Calculated properties

r²SCAN predicts that rhombohedral ScNbC2 (R-3m) has a lowest q = 0 optical phonon frequency ν_opt (minus sign if imaginary) of 186.3 cm^-1.
PET-OMat-S+D3(BJ) (machine-learned potential) predicts that monoclinic HfZrN2Cl2 (C2/m) has a lowest q = 0 optical phonon frequency ν_opt (minus sign if imaginary) of 111.7 cm^-1.
PET-MAD-S 1.6 (machine-learned potential) gives orthorhombic Ag2PdSn (Pmmn) a lowest q = 0 optical phonon frequency ν_opt (minus sign if imaginary) of 52.83 cm^-1.
PET-OMat-S (machine-learned potential) gives rhombohedral GdInN2 (R-3m) a lowest q = 0 optical phonon frequency ν_opt (minus sign if imaginary) of 88.19 cm^-1.
GGA-PBEsol gives Pb3Sn2Se2Te3 (Imm2) a lowest q = 0 optical phonon frequency ν_opt (minus sign if imaginary) of -60.64 cm^-1.
GGA-PBEsol predicts that tetragonal Sc3InAlN5 (I4mm) has a lowest q = 0 optical phonon frequency ν_opt (minus sign if imaginary) of -77.44 cm^-1.
PET-OMAD-S (machine-learned potential) gives rhombohedral Au2In3Sn (R3m) a lowest q = 0 optical phonon frequency ν_opt (minus sign if imaginary) of 27.15 cm^-1.
PET-OMAD-S (machine-learned potential) predicts that trigonal CdHgSSe (P3m1) has a lowest q = 0 optical phonon frequency ν_opt (minus sign if imaginary) of 26.34 cm^-1.
PET-OMat-S (machine-learned potential) gives EuSrAsI (R3m) a lowest q = 0 optical phonon frequency ν_opt (minus sign if imaginary) of 55.90 cm^-1.
GGA-PBE gives orthorhombic PdAuSn8 (C222) a lowest q = 0 optical phonon frequency ν_opt (minus sign if imaginary) of 35.02 cm^-1.
GGA-PBEsol gives CuZnAl4 (I422) a lowest q = 0 optical phonon frequency ν_opt (minus sign if imaginary) of 124.2 cm^-1.
GGA-PBE predicts that orthorhombic SnSiO4 (C2221) has a lowest q = 0 optical phonon frequency ν_opt (minus sign if imaginary) of 58.19 cm^-1 and a relative permittivity ε_r (electronic contribution, averaged over directions) of 2.718.
PET-OMat-S (machine-learned potential) predicts that hexagonal Ni2PAs (P-6m2) has a lowest q = 0 optical phonon frequency ν_opt (minus sign if imaginary) of 122.0 cm^-1.
PET-MAD-S 1.6 (machine-learned potential) predicts that monoclinic Ta5VC6 (C2/m) has a lowest q = 0 optical phonon frequency ν_opt (minus sign if imaginary) of 38.17 cm^-1.
GGA-PBEsol gives orthorhombic TaMoC2 (Imm2) a lowest q = 0 optical phonon frequency ν_opt (minus sign if imaginary) of 202.5 cm^-1.
PET-OMat-S+D3(BJ) (machine-learned potential) predicts that monoclinic HfVO4 (P21) has a lowest q = 0 optical phonon frequency ν_opt (minus sign if imaginary) of 137.0 cm^-1.